First-principles data

harmonic transition-state theory on RPBE//rev-vdW-DF2 gives the decomposition of surface-bound MoO2Br to surface-bound MoOBr and oxygen adatom on Mo(110) (remark: the saddle has no imaginary mode on a rigid slab; the saddle is mainly another motion than the bond's breaking) a log10 of the forward rate constant in s⁻¹ at 200 °C of 8.5, a log10 of the forward rate constant in s⁻¹ at 300 °C of 9.1, a log10 of the forward rate constant in s⁻¹ at 400 °C of 9.6 and a log10(k_rev/s⁻¹) at 300 °C, per site at unit coverages of 3.1.
harmonic transition-state theory on RPBE//rev-vdW-DF2 gives CHC* dissociation into CH* and C* on Ru(0001) with 5.9 preadsorbed I atoms per nm² (supercell area of 1.02 nm²) a log10 of the forward rate constant in s⁻¹ at 200 °C of 0.9, a log10 of the forward rate constant in s⁻¹ at 300 °C of 3.0, a log10 of the forward rate constant in s⁻¹ at 400 °C of 4.4 and a log10(k_rev/s⁻¹) at 300 °C, per site at unit coverages of 1.0.